LaRuRh [Imma] / DFT-HSE06 (remark: without LO-TO splitting) / top zone-centre optical mode: 264 cm-1